Computed values

We ran DD-RSH-CAM on Cd on Si's site in Si2CN4 in Aea2 and found that its zero-phonon line (ZPL) for electron capture at q = -1 is 4.75 eV, its Franck–Condon relaxation energy on electron trapping by the -1 charge state is 1.16 eV, its mean phonon energy ħω for electron capture at q = -1 is 102 meV, its classical NMP barrier (e⁻ capture, initial charge state -1) is 2.79 eV, its emission maximum assuming radiative electron capture by a center of charge -1 is 3.59 eV and its luminescence band width at 300 K for capture of an electron by the defect with charge -1 is 0.82 eV.